Task: estimate the PBE result for Al2TaNbO8 (Cm) (under biaxial strain of +1% in the (010) plane).
Answer: calculated bandgap 3.67 eV

Q: What does r2SCAN give for V2WMoTe8 (P-6m2) (remark: doubtful: the gap is so narrow that the bands may be crossed or inverted)?
A: The calculated bandgap is 0.12 eV.

Task: estimate the HSE06 result for CaV2O6 (C2/m) (+1% uniaxial strain along [001]).
Answer: calculated bandgap 4.49 eV

Task: estimate the LDA result for stannite Ag2ZnSnTe4.
Answer: calculated bandgap 0.00 eV